Computed values

Compound  Symmetry  Theory  Remark  Magnetic moment [μB per atom]
Bi2Re2O9  I4/mmm  r2SCAN meta-GGA  -  0.00
intermetallic Mg2TaIr2  I4/mmm, no. 139  r2SCAN meta-GGA  -  0.00
intermetallic IrPtBe4  P6222, no. 180  r2SCAN meta-GGA  -  0.00
yttrium bismuth hafnium oxide (YBiHf2O8)  Fmm2, no. 42  r2SCAN meta-GGA  -  0.00
Ga8As7N  F-43m, no. 216  r2SCAN meta-GGA  -  0.00
tantalum carbide (Ta6C5)  C2/m, no. 12  r2SCAN meta-GGA  -  0.00
intermetallic ErOs  Pm-3m, no. 221  DFT (PBEsol)  4f moments left out  0.00
TiZrSr4Na4O10  P4, no. 75  r2SCAN meta-GGA  -  0.00
radium lanthanum iron oxide (RaLaFe2O5)  Pmma, no. 51  r2SCAN meta-GGA  -  0.00
rubidium potassium germanide (Rb2K2Ge9)  I4mm, no. 107  r2SCANh  -  0.00
TiTaVC2  R3m  r2SCAN meta-GGA  -  0.00
tantalum cobalt silicide (Ta4Co5Si3)  Amm2, no. 38  r2SCAN meta-GGA  the magnetic order is undecided  0.07